[hybrid DFT (HSE06)] CrLiRb₂I₆ (space group P3̄m1, trigonal), -1.5% biaxial strain in the (0001) plane: magnetic moment per atom = 0.30 μB per atom
[r2SCAN+rVV10] 1T-titanium ditelluride, +1% uniaxial strain along [11-20]: DOS near EF (about ±0.2 eV) = 0.417 states/eV per atom, Fermi-surface average of vF = 4.018 10⁵ m/s
[DFT-PBEsol] SrGeF (space group R3̄m, rhombohedral): ΔHf = -2.20 eV atom⁻¹
[DFT (r2SCAN)] Pt₂SnTiS₈ (space group C2/m, monoclinic): orientationally averaged effective hole mass (harmonic average) = 0.824 m0